DFT results

1. tantalum dihydride (space group #225): r²SCAN a-axis length 4.511 angstrom
2. rutile TiO2 with 2 Sc for Ti and 1 O vacancy in 8 formula units, lowest arrangement found, (110) film at -2% biaxial strain, space group Imm2, the ideal rutile cell's axes a ≤ b: PBEsol (remark: not checked against measurements; for one orientation of the dopants) cell length a 4.662 angstrom, unit-cell dimension b 4.662 angstrom, lattice constant c 2.984 angstrom, Vf.u. 32.25 Å3, maximum deviation from 90° of the angles between lattice vectors 6.2 °
3. wurtzite-type AlN with indium substituted on 8.33% of the cation sites, (0001) film at -2% biaxial strain, one quasi-random Al44In4N48 cell: r²SCAN (remark: not checked against measurements) a-axis lattice parameter 3.079 angstrom, c 5.099 angstrom
4. wurtzite-type Al0.75Sc0.25N with yttrium substituted on 16.7% of the cation sites, (0001) film at +1% biaxial strain, one quasi-random Al28Sc12Y8N48 cell: r²SCAN (remark: not checked against measurements) a-axis lattice parameter 3.388 angstrom, c 5.012 angstrom
5. GaN, layered hexagonal, buckling suppressed by constraint, Lu dopant on 4.17% of cation sites, stress-free, one quasi-random Ga46Lu2N48 cell: r2SCAN+rVV10 (remark: not checked against measurements) a-axis lattice parameter 3.328 angstrom, c 4.695 angstrom
6. zinc blende Al0.75Sc0.25N with O on 12.5% of the anion sites and compensating vacancies on 4.17% of the cation sites, stress-free, one quasi-random Al34Sc12N42O6 cell: LDA (remark: not checked against measurements) a-axis lattice parameter 4.455 angstrom
7. wurtzite AlN with Gd on 16.7% of the cation sites, (0001) film at -1% biaxial strain, one quasi-random Al40Gd8N48 cell: PBEsol (remark: not checked against measurements) a-axis lattice parameter 3.202 angstrom, c 5.144 angstrom
8. 180° DW on (11-20) in wurtzite-type Al0.333Ga0.667N, the armchair inversion boundary, one random arrangement of 240 sites: r2SCAN+rVV10 a-axis lattice parameter (single domain) 3.151 angstrom, lattice parameter c of a single domain 5.115 angstrom